Simulation summary

## Nb2CSb (space group R-3m), (11-20) surface, 9.8 Å film
r²SCAN results
computed band-gap energy: 0.00 eV

## IrAl₂ intermetallic (space group P-62m, no. 189), (10-10) surface plane, thickness t = 18.4 Å
HSE06 results
density of states within about 0.2 eV of the Fermi energy: 0.266 states/eV per atom

## FeRh₂Al₃ intermetallic (space group P4/mmm, no. 123), neutral rhodium vacancy defect, supercell of 24 atoms
r²SCAN results
average outward displacement of the defect's nearest neighbors: -0.009 Å
maximum change in position of a host atom: 0.025 Å

## PS₂ (space group P-3m1, no. 164)
r²SCAN+D3(BJ) results
bulk elastic modulus: 50 GPa

## Sc₄PdGa₃ intermetallic (space group P4/mmm, no. 123)
PET-OMat-S (machine-learned potential) results
Hill shear modulus: 33.58 GPa
Young's modulus (Voigt–Reuss–Hill average): 88.79 GPa
elastic tensor component C11: 105.5 GPa
elastic tensor component C12: 77.87 GPa
elastic tensor component C13: 72.74 GPa
elastic tensor component C33: 94.18 GPa

## WTiMo₂Se₈ (tungsten titanium molybdenum selenide) (space group Cm, no. 8), nitrogen substitutional on selenium (site 4 of 8), substitution level 1/16
GFN1-xTB (tight binding) results
remark: doubtful: this method may have relaxed the cell to another structure than the given one
density of states within about 0.4 eV of the Fermi energy: 0.491 states/eV per atom

## AuAsTe4 (space group C2/m), (010) surface, 6.3 Å film
PBEsol results
remark: doubtful
density of states within about 0.2 eV of the Fermi energy: 0.321 states/eV per atom

## Cu₂Sb₃ (copper antimonide) (space group R-3c, no. 167), (10-10) surface plane, thickness t = 8.1 Å
MACE-MPA-0 (machine-learned potential) results
remark: doubtful: the cells may differ in a second way, such as a distortion that only some of them made, so their differences needn't come from the stated change
surface energy σ: 0.41 J/m^2

## SnSi₂Ge₃(010) surface (space group Cmc2₁, no. 36), 10.5 Å thick hydrogen-passivated film
HSE06 results
ionization potential: 4.09 eV

## TiAuZnGa (space group Pmmm), Mg substituting for Zn, 1 in 8
HSE06 results
density of states within about 0.4 eV of the Fermi energy: 0.462 states/eV per atom

## full-Heusler FeCo₂Ge, bismuth substitutional on cobalt, substitution level 1/16
LDA results
density of states within about 0.4 eV of the Fermi energy: 1.158 states/eV per atom
spin polarization ratio near the Fermi energy: -61.75 %
cell spin magnetic moment: 39.27 Bohr magnetons
largest local magnetic moment (spin contribution): 2.614 Bohr magnetons

## Hf₃Zr₄CN₆ (space group P1, no. 1), neutral nitrogen vacancy defect (site 2 of 6), supercell of 28 atoms
HSE06 results
density of states within about 0.4 eV of the Fermi energy: 0.248 states/eV per atom